Computed values

Crystal & Space group & System & Functional & Remark & Result & experimental value \\
\hline
CO2 & P42/mnm & - & HSE06+D3 & - & minimum optical phonon frequency ω$_{min}$ at the Γ point (imaginary modes negative) 87.34 cm⁻¹ & - \\
C$_{8}$H$_{6}$BrN$_{3}$O$_{2}$ & P-1 & - & r²SCAN+D3(BJ) & - & calculated lowest direct bandgap 3.204 eV & - \\
ZnCuRuSr & R3m & - & HSE06 hybrid DFT & - & elastic tensor component C$_{33}$ 97.53 GPa; elastic tensor component C$_{44}$ 11.63 GPa; Hill-averaged Poisson ratio 0.323 & - \\
Ba3BiO & Pm-3m & +2% biaxial strain in the (111) plane, other dimensions held & SCAN & - & calculated E$_{gap}$ 0.00 eV & - \\
Pt8Cu3AgGa4 & Immm & at 5 GPa & LDA (VWN) & - & mean density of states in a window of roughly ±0.4 eV centred on E$_{F}$ 0.258 states/eV per atom & - \\
Zr$_{2}$Er$_{2}$O$_{7}$ & C2/m & - & rigid-ion Morse (force field) & - & average volume per atom 16.5 A^3/atom & - \\
K2Au2SeS5 & C2 & - & TPSS & - & calculated E$_{gap}$ 1.91 eV & - \\
Al$_{2}$PtRh$_{2}$IrMn$_{2}$ & I-4 & - & SevenNet-l3i5 (machine-learned potential) & - & E$_{f}$ -0.70 eV/atom & - \\
TaAu$_{3}$Te$_{4}$ & P-42m & - & MACE-MPA-0 (machine-learned potential) & doubtful: it relaxed to a cell whose proportions differ from the given one's by over 8%; without LO-TO splitting & highest phonon wavenumber at q = 0 (without LO–TO splitting) 174 cm⁻¹ & - \\
Mo$_{2}$AgAlO$_{8}$ & P-3m1 & on the lattice of ScAgMo2O8 & HSE06+BSE & - & binding energy of the first direct exciton 2.061 eV; energy of the first bright exciton 3.519 eV; RI at 589 nm (incl. excitons) 1.964 & - \\
chalcopyrite zinc silicon arsenide & I-42d & - & GW (G₀W₀@HSE06) & - & calculated E$_{gap}$ 1.88 eV & band gap = 1.7 eV (chalcopyrite, 298 K) \\
CsSe3 & P-1 & +2.4% uniaxial strain along [001] & r2SCAN meta-GGA & - & average volume per atom 36.5 A^3/atom & - \\
hexagonal GaInO$_{3}$ & P6$_{3}$/mmc & +2.25% shear strain between [11-20] and [0001] & DD-r²SCANH & - & calculated E$_{gap}$ 4.10 eV & unstrained GaInO3 (β-Ga2O3 type, C2/m): band gap = 3.3 eV (approximate) \\
NiFe$_{2}$Mn$_{3}$ & I4/mmm & - & SevenNet-l3i5 (machine-learned potential) & without LO-TO splitting & highest phonon wavenumber at q = 0 (without LO–TO splitting) 260 cm⁻¹ & - \\
4H-silicon carbide & - & +3% shear strain between [1-100] and [11-20] & MS2 & - & effective mass of electrons 0.35 m0 & unstrained SiC (4H, P63mc): electron mass = 0.36 m_e (conductivity) \\
RuIr2Co2 & P-3m1 & spins parallel & DFT (PBEsol) & - & net magnetization 0.65 μ_B/atom & - \\